mBEEF predicts that CsGeO6I (P312) has a conduction-band effective mass of 0.63 m₀.
DFT (PBEsol) gives Bi2S2Se (Pnnm) (remark: doubtful) a conduction-band effective mass of 0.16 m₀.
rVV10 predicts that SbAsTe2Se (Cm) (remark: doubtful: the gap is so narrow that the bands may be inverted) has a conduction-band effective mass of 0.10 m₀.
MS0 gives MgTeO4 (I-4) a conduction-band effective mass of 0.75 m₀.
r2SCAN meta-GGA predicts that Ca2MgF6 (P-31m) has a conduction-band effective mass of 0.57 m₀.
DFT (PBEsol) predicts that SnCoCl4F2 (P-1) (remark: doubtful: the gap is so narrow that the bands may be inverted) has a conduction-band effective mass of 4.91 m₀.
DFT (PBEsol) gives PdRb2F6 (P-3m1) (remark: doubtful) a conduction-band effective mass of 3.84 m₀.
r2SCAN meta-GGA predicts that RbMgTeI (P3m1) has a conduction-band effective mass of 0.25 m₀.